Relaxed structures from a DFT study of Ni(CH2CHCH2)2 adsorbed on Ni-terminated δ-Ni2Si(100) (axes b < a < c) precovered with 2.9 N(CH3)2 per nm²

They can include metastable forms and reference structures, such as a clean host or a free molecule. Learned potentials proposed many of the starting structures, and made any amorphous part.

A slab (C12H28N3Ni49Si24), relaxed in rev-vdW-DF2 with the first 32 atoms held:
116
Lattice="10.2355 0 0 -0.551 10.2207 0 0 0 27.5" pbc="T T F"
Ni 0.311 1.679 6
Ni 7.85 4.234 6
Ni 5.154 6.789 6
Ni 2.457 9.344 6
Ni 4.737 0.949 6.646
Ni 2.041 3.504 6.646
Ni 9.58 6.059 6.646
Ni 6.883 8.614 6.646
Si 9.008 0.055 6.872
Si 6.311 2.61 6.872
Si 3.615 5.165 6.872
Si 0.918 7.72 6.872
Si 2.542 1.332 7.232
Si -0.155 3.887 7.232
Si 7.384 6.443 7.232
Si 4.687 8.998 7.232
Ni 8.507 2.226 7.459
Ni 5.81 4.782 7.459
Ni 3.114 7.337 7.459
Ni 0.417 9.892 7.459
Ni 6.777 0.401 8.104
Ni 4.081 2.956 8.104
Ni 1.384 5.511 8.104
Ni 8.923 8.067 8.104
Ni 0.762 2.154 8.508
Ni 8.3 4.709 8.508
Ni 5.604 7.264 8.508
Ni 2.907 9.819 8.508
Ni 9.268 0.329 9.154
Ni 6.571 2.884 9.154
Ni 3.874 5.439 9.154
Ni 1.178 7.994 9.154
Si 4.994 1.19 9.292
Si 2.281 3.781 9.287
Si 9.84 6.324 9.337
Si 7.131 8.885 9.355
Si 6.066 5.038 9.731
Si 8.747 2.484 9.764
Si 3.357 7.574 9.78
Si 0.637 10.143 9.785
Ni 2.788 1.594 9.869
Ni 7.618 6.7 9.912
Ni 0.09 4.144 9.962
Ni 4.917 9.218 9.972
Ni 7.218 0.815 10.539
Ni 4.517 3.458 10.575
Ni 1.816 5.993 10.561
Ni 9.297 8.477 10.583
Ni 2.506 9.38 10.995
Ni 0.313 1.769 11.092
Ni 7.867 4.29 11.052
Ni 5.204 6.722 11.073
Ni 4.698 0.9 11.524
Ni 2.062 3.483 11.511
Ni 9.563 6.02 11.577
Ni 6.811 8.586 11.621
Si 6.264 2.56 11.812
Si 3.625 5.105 12.032
Si 0.824 7.642 12.148
Si 8.394 10.211 12.089
Si 2.52 1.316 12.157
Si 7.398 6.454 12.212
Ni 0.396 9.876 12.154
Ni 8.446 2.218 12.279
Ni 3.044 7.295 12.269
Si -0.178 3.843 12.361
Si 4.663 9.022 12.385
Ni 5.887 4.711 12.577
Ni 6.734 0.435 12.939
Ni 4.099 2.843 12.95
Ni 1.441 5.427 12.912
Ni 8.936 8.07 13.056
N 3.814 8.296 13.865
H 2.253 9.721 14.025
Ni 6.404 2.627 14.111
N 0.348 4.242 14.117
H 5.444 5.27 14.208
H 1.542 2.502 14.338
H 5.493 7.112 14.303
H 9.147 5.765 14.376
H 3.507 3.64 14.494
C 2.879 9.089 14.667
H 7.389 9.613 14.702
C 6.11 4.558 14.767
C 4.538 7.389 14.761
H 0.08 9.939 14.802
C 6.404 10.089 14.816
H 8.825 1.875 14.855
N 8.924 8.359 14.897
C 4.252 2.941 14.977
C 1.007 3.233 14.956
C 9.777 5.109 14.983
H 3.931 6.489 14.96
H 6.967 5.048 15.228
H 2.221 8.41 15.233
H 5.65 9.389 15.165
C 7.907 2.115 15.398
H 7.445 6.963 15.436
H 3.433 9.732 15.378
C 6.918 1.124 15.512
C 5.391 3.595 15.535
C -0.465 9.339 15.544
H 3.776 2.159 15.576
H 0.265 2.705 15.577
H 1.724 3.723 15.636
H 0.205 5.747 15.593
H 9.155 4.507 15.665
H 4.747 7.874 15.731
C 8.181 7.628 15.9
H 7.986 2.896 16.157
H 0.272 8.857 16.223
H 9.168 10.029 16.177
H 6.134 1.254 16.268
H 5.738 3.339 16.541
H 8.849 7.02 16.548
H 7.638 8.319 16.578

A slab (C12H28N3Ni49Si24), relaxed in rev-vdW-DF2 with the first 32 atoms held:
116
Lattice="10.2355 0 0 -0.551 10.2207 0 0 0 27.5" pbc="T T F"
Ni 0.311 1.679 6
Ni 7.85 4.234 6
Ni 5.154 6.789 6
Ni 2.457 9.344 6
Ni 4.737 0.949 6.646
Ni 2.041 3.504 6.646
Ni 9.58 6.059 6.646
Ni 6.883 8.614 6.646
Si 9.008 0.055 6.872
Si 6.311 2.61 6.872
Si 3.615 5.165 6.872
Si 0.918 7.72 6.872
Si 2.542 1.332 7.232
Si -0.155 3.887 7.232
Si 7.384 6.443 7.232
Si 4.687 8.998 7.232
Ni 8.507 2.226 7.459
Ni 5.81 4.782 7.459
Ni 3.114 7.337 7.459
Ni 0.417 9.892 7.459
Ni 6.777 0.401 8.104
Ni 4.081 2.956 8.104
Ni 1.384 5.511 8.104
Ni 8.923 8.067 8.104
Ni 0.762 2.154 8.508
Ni 8.3 4.709 8.508
Ni 5.604 7.264 8.508
Ni 2.907 9.819 8.508
Ni 9.268 0.329 9.154
Ni 6.571 2.884 9.154
Ni 3.874 5.439 9.154
Ni 1.178 7.994 9.154
Si 4.996 1.211 9.345
Si 2.288 3.78 9.34
Si 9.845 6.317 9.301
Si 7.118 8.886 9.293
Si 8.764 2.501 9.696
Si 6.054 5.004 9.794
Si 3.352 7.588 9.77
Si 0.642 10.153 9.789
Ni 2.778 1.577 9.906
Ni 7.621 6.688 9.866
Ni 0.089 4.153 9.971
Ni 4.92 9.253 9.957
Ni 9.336 8.488 10.534
Ni 7.232 0.92 10.596
Ni 4.461 3.354 10.577
Ni 1.837 5.971 10.55
Ni 5.191 6.839 10.998
Ni 2.494 9.377 11.033
Ni 0.256 1.774 11.082
Ni 7.954 4.123 11.144
Ni 9.525 6.057 11.525
Ni 6.833 8.574 11.521
Ni 4.739 0.892 11.6
Ni 2.003 3.469 11.576
Si 8.955 0.022 11.879
Si 0.844 7.697 12.043
Si 6.273 2.542 12.07
Si 2.568 1.336 12.213
Ni 5.801 4.758 12.154
Si 3.545 5.05 12.15
Si 7.365 6.421 12.159
Ni 0.39 9.922 12.223
Ni 3.067 7.245 12.255
Si -0.198 3.851 12.383
Si 4.683 8.968 12.376
Ni 8.51 2.136 12.657
Ni 1.302 5.548 12.895
Ni 8.844 8.134 12.933
Ni 6.791 0.298 12.975
Ni 4.089 2.951 13.039
N 3.956 8.112 13.853
N 0.209 4.427 14.136
H 5.486 6.664 14.082
H 2.511 9.612 14.124
Ni 8.973 0.104 14.221
H 7.877 2.76 14.32
H 1.688 2.945 14.398
H 8.667 5.551 14.352
H 9.505 7.605 14.539
H 5.593 1.398 14.63
H 0.666 9.952 14.614
C 4.778 7.237 14.694
C 2.979 8.805 14.699
H 5.867 4.364 14.839
C 6.289 0.569 14.88
C 8.393 1.948 14.896
N 4.368 2.882 14.883
C 1.152 3.695 14.988
C 9.445 5.093 14.974
H 2.197 8.098 15.027
C 8.697 8.282 14.95
H 4.125 6.526 15.227
H 2.987 1.371 15.374
H 1.901 4.385 15.417
H 7.848 7.721 15.353
H 5.34 7.833 15.438
H 5.241 9.978 15.416
C -0.019 10.195 15.428
C 7.54 0.954 15.465
H 9.206 2.325 15.513
C 5.262 3.798 15.562
H -0.314 5.876 15.59
H 3.461 9.235 15.594
H 8.971 4.372 15.663
H 0.626 3.206 15.828
C 9.21 9.319 15.81
C 3.631 2.111 15.862
H 0.816 0.799 16.083
H 5.947 3.25 16.247
H 4.701 4.523 16.193
H 7.795 0.567 16.457
H 4.32 1.573 16.546
H 3.001 2.757 16.511
H 8.708 9.486 16.767

A slab (C12H28N3Ni49Si24), relaxed in rev-vdW-DF2 with the first 32 atoms held:
116
Lattice="10.2355 0 0 -0.551 10.2207 0 0 0 27.5" pbc="T T F"
Ni 0.311 1.679 6
Ni 7.85 4.234 6
Ni 5.154 6.789 6
Ni 2.457 9.344 6
Ni 4.737 0.949 6.646
Ni 2.041 3.504 6.646
Ni 9.58 6.059 6.646
Ni 6.883 8.614 6.646
Si 9.008 0.055 6.872
Si 6.311 2.61 6.872
Si 3.615 5.165 6.872
Si 0.918 7.72 6.872
Si 2.542 1.332 7.232
Si -0.155 3.887 7.232
Si 7.384 6.443 7.232
Si 4.687 8.998 7.232
Ni 8.507 2.226 7.459
Ni 5.81 4.782 7.459
Ni 3.114 7.337 7.459
Ni 0.417 9.892 7.459
Ni 6.777 0.401 8.104
Ni 4.081 2.956 8.104
Ni 1.384 5.511 8.104
Ni 8.923 8.067 8.104
Ni 0.762 2.154 8.508
Ni 8.3 4.709 8.508
Ni 5.604 7.264 8.508
Ni 2.907 9.819 8.508
Ni 9.268 0.329 9.154
Ni 6.571 2.884 9.154
Ni 3.874 5.439 9.154
Ni 1.178 7.994 9.154
Si 5 1.225 9.332
Si 2.291 3.771 9.273
Si 9.818 6.335 9.355
Si 7.153 8.882 9.416
Si 8.719 2.421 9.802
Si 6.059 5.018 9.79
Si 3.345 7.589 9.787
Si 0.632 10.15 9.762
Ni 2.792 1.597 9.906
Ni 0.067 4.139 9.896
Ni 4.922 9.25 9.899
Ni 7.604 6.677 9.996
Ni 9.323 8.466 10.515
Ni 7.133 0.799 10.611
Ni 4.536 3.413 10.559
Ni 1.764 5.966 10.553
Ni 0.397 1.799 10.962
Ni 5.243 6.854 11.029
Ni 7.918 4.183 11.06
Ni 2.444 9.422 11.072
Ni 2.045 3.562 11.486
Ni 4.675 0.963 11.56
Ni 9.537 5.975 11.605
Ni 6.902 8.652 11.69
Si 0.902 7.714 11.998
Si 6.307 2.517 12.118
Si 3.584 5.146 12.071
Ni 0.254 9.979 12.126
Si 2.467 1.398 12.23
Si -0.111 3.821 12.243
Ni 3.12 7.344 12.186
Si 4.669 9.021 12.192
Ni 8.585 2.038 12.263
Ni 5.797 4.717 12.253
Si 7.385 6.476 12.396
Ni 9.066 7.982 12.893
Ni 3.996 3.019 12.952
Ni 1.448 5.558 13.016
Si 8.287 10.091 12.999
Ni 6.624 0.414 13.12
N 6.592 5.654 13.866
Ni 1.535 3.113 13.955
H 8.203 4.316 14.074
H 5.08 7.117 14.161
N 8.774 9.095 14.527
H 0.491 9.878 14.549
C 7.454 4.812 14.702
H -0.317 6.069 14.702
C 5.551 6.282 14.697
H 4.842 1.877 14.77
C 4.374 2.862 14.886
C 0.604 5.513 14.919
H 4.765 5.548 14.924
C 1.802 6.248 14.928
H 1.78 7.338 14.931
N 6.329 0.455 14.951
H 6.869 8.353 14.96
H 4.115 9.376 14.997
H 2.472 0.917 15.101
H 5.068 3.64 15.205
H 6.867 4.031 15.205
H 7.938 1.766 15.308
H 9.673 3.747 15.345
C 0.469 4.114 15.338
H 2.713 5.802 15.33
C -0.243 9.461 15.251
C 7.835 8.468 15.449
C 2.136 1.889 15.47
C 3.092 2.923 15.498
H 7.956 5.417 15.477
H 5.975 6.64 15.648
H 0.193 8.576 15.745
C 4.792 9.908 15.683
H 8.223 7.483 15.764
C 7.134 1.253 15.854
H -0.474 10.215 16.027
H 2.881 3.807 16.107
H 1.347 1.857 16.223
H 4.728 0.34 16.338
H 0.946 3.893 16.299
H 6.513 2.017 16.369
H 7.71 9.076 16.362
H 5.265 9.16 16.356
H 7.587 0.643 16.663

A slab (C12H28N3Ni49Si24), relaxed in rev-vdW-DF2 with the first 32 atoms held:
116
Lattice="10.2355 0 0 -0.551 10.2207 0 0 0 27.5" pbc="T T F"
Ni 0.311 1.679 6
Ni 7.85 4.234 6
Ni 5.154 6.789 6
Ni 2.457 9.344 6
Ni 4.737 0.949 6.646
Ni 2.041 3.504 6.646
Ni 9.58 6.059 6.646
Ni 6.883 8.614 6.646
Si 9.008 0.055 6.872
Si 6.311 2.61 6.872
Si 3.615 5.165 6.872
Si 0.918 7.72 6.872
Si 2.542 1.332 7.232
Si -0.155 3.887 7.232
Si 7.384 6.443 7.232
Si 4.687 8.998 7.232
Ni 8.507 2.226 7.459
Ni 5.81 4.782 7.459
Ni 3.114 7.337 7.459
Ni 0.417 9.892 7.459
Ni 6.777 0.401 8.104
Ni 4.081 2.956 8.104
Ni 1.384 5.511 8.104
Ni 8.923 8.067 8.104
Ni 0.762 2.154 8.508
Ni 8.3 4.709 8.508
Ni 5.604 7.264 8.508
Ni 2.907 9.819 8.508
Ni 9.268 0.329 9.154
Ni 6.571 2.884 9.154
Ni 3.874 5.439 9.154
Ni 1.178 7.994 9.154
Si 7.137 8.879 9.216
Si 4.98 1.223 9.284
Si 2.283 3.765 9.35
Si 9.841 6.3 9.353
Si 6.046 5.042 9.726
Si 8.756 2.476 9.781
Si 3.361 7.597 9.781
Si 0.649 10.152 9.776
Ni 2.788 1.596 9.946
Ni 7.629 6.689 9.868
Ni 4.938 9.261 9.866
Ni 0.074 4.112 10.015
Ni 7.212 0.859 10.547
Ni 1.814 5.933 10.544
Ni 4.539 3.458 10.607
Ni 9.321 8.486 10.565
Ni 7.801 4.298 10.995
Ni 0.383 1.723 11.105
Ni 5.177 6.72 11.105
Ni 2.502 9.436 11.052
Ni 6.872 8.582 11.401
Ni 4.735 0.957 11.518
Ni 2.095 3.455 11.625
Ni 9.548 5.977 11.617
Si 0.873 7.67 11.816
Si 8.987 0.048 11.986
Si 6.266 2.538 11.971
Si 3.59 5.149 12.02
Si 4.688 8.962 12.139
Ni 8.44 2.257 12.248
Si 7.338 6.403 12.151
Ni 3.082 7.359 12.261
Ni 0.398 9.822 12.301
Si 2.552 1.29 12.373
Si -0.013 3.843 12.418
Ni 5.824 4.707 12.605
Ni 6.813 0.228 12.899
Ni 1.425 5.558 12.985
Ni 8.732 8.117 12.991
Ni 4.168 3.034 13.098
N 9.235 3.3 13.884
Ni 0.761 7.812 14.017
N 3.149 1.625 14.113
H 4.636 0.125 14.184
H 7.544 4.542 14.312
H 9.095 5.387 14.258
H 10.001 1.385 14.406
N 5.274 4.084 14.424
H 1.596 2.949 14.568
C 8.607 4.453 14.568
H 4.338 5.977 14.636
H 6.701 7.492 14.585
C 7.349 8.374 14.65
C 6.648 9.651 14.699
C 3.83 0.525 14.805
H 6.341 2.279 14.773
C 9.473 2.231 14.864
H 2.465 5.008 15.005
C 1.431 5.363 14.971
C 8.702 8.146 15.024
H 2.549 9.95 15.007
C 2.256 2.251 15.082
H 7.79 0.209 15.199
H 8.505 1.88 15.246
C 4.842 5.216 15.245
H 3.071 7.679 15.212
H 5.664 9.54 15.178
C 5.889 3.113 15.33
H 0.736 4.592 15.309
H 8.903 7.151 15.423
H 9.231 8.967 15.523
H 1.669 1.479 15.607
C 1.204 6.634 15.637
C 2.056 7.744 15.614
H 10.045 2.612 15.728
H 8.724 4.342 15.658
H 5.724 5.684 15.728
H 4.255 0.878 15.759
H 2.843 2.803 15.838
H 5.123 2.707 16.017
H 6.656 3.583 15.971
H 4.167 4.896 16.065
H 0.341 6.688 16.311
H 1.885 8.546 16.337

A slab (C12H28N3Ni49Si24), relaxed in rev-vdW-DF2 with the first 32 atoms held:
116
Lattice="10.2355 0 0 -0.551 10.2207 0 0 0 27.5" pbc="T T F"
Ni 0.311 1.679 6
Ni 7.85 4.234 6
Ni 5.154 6.789 6
Ni 2.457 9.344 6
Ni 4.737 0.949 6.646
Ni 2.041 3.504 6.646
Ni 9.58 6.059 6.646
Ni 6.883 8.614 6.646
Si 9.008 0.055 6.872
Si 6.311 2.61 6.872
Si 3.615 5.165 6.872
Si 0.918 7.72 6.872
Si 2.542 1.332 7.232
Si -0.155 3.887 7.232
Si 7.384 6.443 7.232
Si 4.687 8.998 7.232
Ni 8.507 2.226 7.459
Ni 5.81 4.782 7.459
Ni 3.114 7.337 7.459
Ni 0.417 9.892 7.459
Ni 6.777 0.401 8.104
Ni 4.081 2.956 8.104
Ni 1.384 5.511 8.104
Ni 8.923 8.067 8.104
Ni 0.762 2.154 8.508
Ni 8.3 4.709 8.508
Ni 5.604 7.264 8.508
Ni 2.907 9.819 8.508
Ni 9.268 0.329 9.154
Ni 6.571 2.884 9.154
Ni 3.874 5.439 9.154
Ni 1.178 7.994 9.154
Si 5.003 1.211 9.35
Si 2.291 3.778 9.33
Si 9.841 6.33 9.315
Si 7.135 8.906 9.407
Si 8.742 2.448 9.784
Si 6.046 5.02 9.797
Si 3.345 7.568 9.79
Si 0.622 10.141 9.775
Ni 2.785 1.577 9.885
Ni 0.079 4.152 9.938
Ni 7.615 6.695 9.895
Ni 4.908 9.231 9.967
Ni 7.133 0.85 10.513
Ni 4.492 3.381 10.519
Ni 9.31 8.46 10.55
Ni 1.84 5.967 10.596
Ni 0.394 1.787 11.033
Ni 5.227 6.889 11.021
Ni 2.473 9.367 11.018
Ni 7.902 4.203 11.108
Ni 9.557 6.013 11.534
Ni 4.694 0.887 11.589
Ni 2.006 3.513 11.562
Ni 6.929 8.625 11.671
Si 0.871 7.667 12.096
Ni 0.317 9.906 12.117
Si 2.523 1.32 12.187
Ni 8.524 2.048 12.198
Si 6.284 2.588 12.245
Ni 5.757 4.782 12.179
Si 3.519 5.068 12.237
Si 7.388 6.417 12.199
Si 10.012 3.81 12.326
Ni 3.074 7.271 12.29
Si 4.731 8.964 12.368
Ni 6.724 0.447 12.862
Ni 4.061 2.907 12.869
Si 8.378 10.113 12.882
Ni 1.294 5.498 13.01
Ni 9.005 7.913 13.005
N 3.96 8.186 13.871
N 0.147 4.232 14.104
H 2.518 9.716 14.087
H 5.472 6.721 14.174
H 1.638 2.733 14.347
H 8.747 5.567 14.375
N 8.69 9.261 14.515
H 0.436 9.975 14.63
C 4.673 7.228 14.732
C 3.11 9.038 14.712
H 6.648 8.883 14.8
C 0.847 3.223 14.926
C 9.281 4.782 14.923
H 3.967 6.46 15.089
H 8.569 3.98 15.193
H 0.128 2.461 15.279
H 2.428 8.409 15.309
C -0.36 9.62 15.301
C 7.553 9.013 15.404
H 3.732 9.643 15.398
H 5.1 7.74 15.611
H 1.303 3.711 15.804
H 9.694 5.215 15.848
H 0.017 8.751 15.867
H 10.183 0.203 16.023
H 7.715 8.102 16.009
H 7.402 9.869 16.091
H 1.812 6.212 16.151
C 1.807 6.14 17.249
H 3.896 5.557 17.335
H -0.136 7.098 17.41
H 1.932 10.026 17.458
H 4.419 9.059 17.561
C 3.014 5.827 17.918
C 0.724 6.709 17.959
Ni 2.434 7.731 18.215
C 1.854 9.642 18.481
C 4.138 8.74 18.57
H 2.994 5.44 18.942
H 0.517 6.409 18.992
H 0.943 9.919 19.014
H 4.951 8.332 19.172
C 3.017 9.316 19.216
H 2.938 9.229 20.306

A slab (C12H28N3Ni49Si24), relaxed in rev-vdW-DF2 with the first 32 atoms held:
116
Lattice="10.2355 0 0 -0.551 10.2207 0 0 0 27.5" pbc="T T F"
Ni 0.311 1.679 6
Ni 7.85 4.234 6
Ni 5.154 6.789 6
Ni 2.457 9.344 6
Ni 4.737 0.949 6.646
Ni 2.041 3.504 6.646
Ni 9.58 6.059 6.646
Ni 6.883 8.614 6.646
Si 9.008 0.055 6.872
Si 6.311 2.61 6.872
Si 3.615 5.165 6.872
Si 0.918 7.72 6.872
Si 2.542 1.332 7.232
Si -0.155 3.887 7.232
Si 7.384 6.443 7.232
Si 4.687 8.998 7.232
Ni 8.507 2.226 7.459
Ni 5.81 4.782 7.459
Ni 3.114 7.337 7.459
Ni 0.417 9.892 7.459
Ni 6.777 0.401 8.104
Ni 4.081 2.956 8.104
Ni 1.384 5.511 8.104
Ni 8.923 8.067 8.104
Ni 0.762 2.154 8.508
Ni 8.3 4.709 8.508
Ni 5.604 7.264 8.508
Ni 2.907 9.819 8.508
Ni 9.268 0.329 9.154
Ni 6.571 2.884 9.154
Ni 3.874 5.439 9.154
Ni 1.178 7.994 9.154
Si 2.299 3.767 9.214
Si 5.001 1.203 9.317
Si 9.818 6.346 9.343
Si 7.125 8.881 9.402
Si 8.749 2.491 9.731
Ni 0.089 4.155 9.843
Si 6.054 5.035 9.787
Si 3.353 7.596 9.759
Si 0.66 10.136 9.793
Ni 2.804 1.576 9.891
Ni 7.614 6.699 9.98
Ni 4.914 9.257 9.972
Ni 7.228 0.87 10.533
Ni 4.559 3.397 10.595
Ni 1.734 5.966 10.557
Ni 9.341 8.5 10.607
Ni 0.262 1.72 11.031
Ni 7.915 4.22 11.042
Ni 5.231 6.836 11.015
Ni 2.54 9.427 11.067
Ni 2.061 3.471 11.387
Ni 4.781 0.985 11.587
Ni 9.549 6.09 11.618
Ni 6.746 8.645 11.693
Si 3.605 5.124 11.921
Si 8.967 0.013 11.989
Si 6.335 2.599 12.055
Si -0.189 3.941 12.101
Ni 3.111 7.318 12.099
Si 0.884 7.666 12.132
Si 2.584 1.322 12.211
Ni 0.422 9.918 12.237
Ni 5.807 4.751 12.32
Si 7.428 6.577 12.342
Ni 8.589 2.255 12.625
Si 4.544 9.164 12.645
Ni 6.916 0.531 12.927
Ni 1.463 5.295 12.944
Ni 3.991 3.019 13.022
Ni 8.989 8.182 13.12
Ni 1.005 2.561 13.453
N 6.719 5.786 13.835
H 8.367 4.508 14.126
H 4.894 6.81 14.124
H 2.858 7.557 14.375
N 4.095 9.266 14.359
C 8.05 1.67 14.507
H 2.094 5.069 14.64
C 5.84 6.649 14.648
H 0.286 0.286 14.75
H 5.527 0.927 14.671
C 1.818 3.969 14.748
C 7.652 5.086 14.721
H 7.861 0.608 14.762
H 6.305 7.626 14.829
C 9.38 2.114 14.899
H 7.269 2.325 14.904
C 4.349 3.671 14.9
H 4.502 4.745 14.886
H 0.631 6.83 14.918
C 0.323 1.349 15.002
C 3.037 3.184 14.979
N 9.137 8.034 14.955
C 3.125 8.418 15.012
C 5.071 0.105 15.247
H 2.19 8.981 15.209
H 5.152 3.076 15.343
H 9.406 3.112 15.349
H 8.204 5.819 15.328
H 2.896 2.188 15.406
H 7.093 4.41 15.389
H 7.43 9.153 15.482
H 1.068 3.906 15.55
H 5.647 6.17 15.621
C -0.022 7.346 15.636
H 4.198 0.529 15.784
H 1.032 1.616 15.789
C 8.301 8.678 15.945
H 3.504 8.03 15.981
H 5.241 9.979 16.016
H 0.589 8.053 16.237
H 9.826 6.594 16.357
H 8.864 9.451 16.512
H 7.93 7.946 16.695

A slab (C12H28N3Ni49Si24), relaxed in rev-vdW-DF2 with the first 32 atoms held:
116
Lattice="10.2355 0 0 -0.551 10.2207 0 0 0 30" pbc="T T F"
Ni 0.311 1.679 6
Ni 7.85 4.234 6
Ni 5.154 6.789 6
Ni 2.457 9.344 6
Ni 4.737 0.949 6.646
Ni 2.041 3.504 6.646
Ni 9.58 6.059 6.646
Ni 6.883 8.614 6.646
Si 9.008 0.055 6.872
Si 6.311 2.61 6.872
Si 3.615 5.165 6.872
Si 0.918 7.72 6.872
Si 2.542 1.332 7.232
Si -0.155 3.887 7.232
Si 7.384 6.443 7.232
Si 4.687 8.998 7.232
Ni 8.507 2.226 7.459
Ni 5.81 4.782 7.459
Ni 3.114 7.337 7.459
Ni 0.417 9.892 7.459
Ni 6.777 0.401 8.104
Ni 4.081 2.956 8.104
Ni 1.384 5.511 8.104
Ni 8.923 8.067 8.104
Ni 0.762 2.154 8.508
Ni 8.3 4.709 8.508
Ni 5.604 7.264 8.508
Ni 2.907 9.819 8.508
Ni 9.268 0.329 9.154
Ni 6.571 2.884 9.154
Ni 3.874 5.439 9.154
Ni 1.178 7.994 9.154
Si 2.29 3.777 9.327
Si 9.84 6.33 9.31
Si 5.004 1.209 9.353
Si 7.134 8.907 9.407
Si 8.741 2.447 9.784
Si 6.047 5.02 9.796
Si 3.347 7.57 9.786
Si 0.621 10.141 9.776
Ni 2.786 1.576 9.887
Ni 0.078 4.15 9.936
Ni 7.614 6.695 9.894
Ni 4.909 9.231 9.974
Ni 7.133 0.852 10.516
Ni 4.494 3.379 10.518
Ni 9.308 8.46 10.547
Ni 1.841 5.967 10.587
Ni 0.391 1.787 11.034
Ni 5.226 6.884 11.023
Ni 2.469 9.366 11.019
Ni 7.903 4.198 11.11
Ni 9.555 6.011 11.526
Ni 4.692 0.878 11.593
Ni 2.003 3.509 11.558
Ni 6.924 8.623 11.67
Si 0.869 7.669 12.078
Ni 0.311 9.907 12.12
Si 2.521 1.316 12.189
Ni 8.525 2.045 12.209
Si 6.283 2.58 12.235
Ni 5.761 4.776 12.179
Si 3.524 5.067 12.212
Si 7.385 6.413 12.196
Si 10.007 3.814 12.329
Ni 3.074 7.269 12.283
Si 4.726 8.955 12.385
Ni 6.72 0.441 12.866
Ni 4.06 2.905 12.863
Si 8.373 10.107 12.889
Ni 1.3 5.501 12.987
Ni 9.001 7.908 12.994
N 3.948 8.163 13.884
N 0.166 4.256 14.102
H 2.535 9.719 14.115
H 5.428 6.664 14.186
H 1.655 2.755 14.335
H 8.789 5.614 14.385
N 8.674 9.234 14.512
C 4.644 7.193 14.745
C 3.079 8.994 14.729
H 0.43 9.914 14.654
H 6.631 8.847 14.776
C 0.88 3.26 14.924
C 9.34 4.847 14.941
H 3.92 6.445 15.11
H 0.169 2.507 15.311
H 8.633 4.065 15.276
H 2.354 8.349 15.252
C -0.38 9.574 15.315
C 7.53 8.978 15.39
H 3.682 9.541 15.477
H 5.088 7.702 15.617
H 1.364 3.768 15.776
H 9.797 5.316 15.83
H -0.03 8.692 15.881
H 10.166 0.156 16.036
H 7.693 8.064 15.989
H 7.37 9.828 16.08
H 8.582 2.254 17.1
H 0.705 2.422 17.841
C 8.866 1.855 18.075
H 8.184 1.104 18.488
C -0.013 1.89 18.476
H 8.298 5.22 18.948
H 6.747 4.248 19.175
C 7.759 4.457 19.52
Ni 9.17 3.029 19.684
C 0.352 1.602 19.811
H 1.37 1.807 20.142
H 10.06 0.829 20.378
C 8.106 4.185 20.863
H -0.089 4.962 20.873
C 9.456 4.218 21.283
H 7.377 3.662 21.493
H 9.72 3.833 22.267

A slab (C12H28N3Ni49Si24), relaxed in rev-vdW-DF2 with the first 32 atoms held:
116
Lattice="10.2355 0 0 -0.551 10.2207 0 0 0 30" pbc="T T F"
Ni 0.311 1.679 6
Ni 7.85 4.234 6
Ni 5.154 6.789 6
Ni 2.457 9.344 6
Ni 4.737 0.949 6.646
Ni 2.041 3.504 6.646
Ni 9.58 6.059 6.646
Ni 6.883 8.614 6.646
Si 9.008 0.055 6.872
Si 6.311 2.61 6.872
Si 3.615 5.165 6.872
Si 0.918 7.72 6.872
Si 2.542 1.332 7.232
Si -0.155 3.887 7.232
Si 7.384 6.443 7.232
Si 4.687 8.998 7.232
Ni 8.507 2.226 7.459
Ni 5.81 4.782 7.459
Ni 3.114 7.337 7.459
Ni 0.417 9.892 7.459
Ni 6.777 0.401 8.104
Ni 4.081 2.956 8.104
Ni 1.384 5.511 8.104
Ni 8.923 8.067 8.104
Ni 0.762 2.154 8.508
Ni 8.3 4.709 8.508
Ni 5.604 7.264 8.508
Ni 2.907 9.819 8.508
Ni 9.268 0.329 9.154
Ni 6.571 2.884 9.154
Ni 3.874 5.439 9.154
Ni 1.178 7.994 9.154
Si 5.003 1.209 9.35
Si 2.29 3.777 9.328
Si 9.84 6.329 9.311
Si 7.135 8.906 9.4
Si 8.741 2.449 9.783
Si 6.046 5.021 9.794
Si 3.348 7.569 9.785
Si 0.624 10.142 9.773
Ni 2.784 1.577 9.887
Ni 0.077 4.149 9.939
Ni 7.615 6.695 9.893
Ni 4.91 9.231 9.968
Ni 7.135 0.85 10.514
Ni 4.494 3.38 10.518
Ni 9.308 8.464 10.545
Ni 1.841 5.966 10.588
Ni 0.383 1.78 11.043
Ni 5.225 6.885 11.02
Ni 2.479 9.363 11.016
Ni 7.902 4.209 11.104
Ni 9.556 6.014 11.528
Ni 4.69 0.881 11.589
Ni 1.999 3.507 11.559
Ni 6.92 8.623 11.66
Si 0.871 7.662 12.083
Ni 0.328 9.898 12.11
Si 2.522 1.317 12.188
Ni 8.512 2.063 12.201
Si 6.273 2.584 12.236
Ni 5.76 4.779 12.178
Si 3.523 5.065 12.213
Si 7.385 6.417 12.195
Si 10.005 3.818 12.334
Ni 3.076 7.267 12.286
Si 4.723 8.958 12.378
Si 8.382 10.121 12.835
Ni 6.719 0.443 12.858
Ni 4.056 2.907 12.865
Ni 1.305 5.494 12.989
Ni 8.998 7.914 12.99
N 3.954 8.167 13.884
N 0.165 4.26 14.107
H 2.539 9.721 14.113
H 5.439 6.673 14.183
H 1.606 2.713 14.339
H 8.803 5.638 14.379
N 8.673 9.272 14.473
H 0.435 9.93 14.606
C 4.659 7.204 14.745
H 6.625 8.902 14.73
C 3.082 8.995 14.728
C 0.871 3.265 14.937
C 9.355 4.879 14.946
H 3.939 6.458 15.124
H 2.356 8.35 15.249
H 8.647 4.109 15.308
C 7.519 9.052 15.348
C -0.384 9.625 15.272
H 0.146 2.552 15.372
H 3.684 9.543 15.478
H 5.112 7.72 15.609
H 1.401 3.776 15.759
H 9.826 5.368 15.816
H -0.051 8.764 15.879
H 10.166 0.24 15.958
H 7.672 8.165 15.988
H 7.358 9.929 16.004
H 8.529 1.33 18.34
H 6.741 9.206 18.648
C 9.405 0.797 18.728
H 0.106 1.355 18.689
C 8.887 9.603 18.737
H -0.377 9.101 18.822
C 7.716 8.858 19.008
H 7.791 7.784 19.182
Ni 8.658 0.012 20.421
H 8.987 2.448 21.689
C 9.06 1.373 21.849
H 6.92 1.135 22.047
C 7.89 0.629 22.121
H 6.424 8.883 22.142
C 7.364 9.435 22.109
H 10.038 1.017 22.193
H 8.237 8.89 22.482
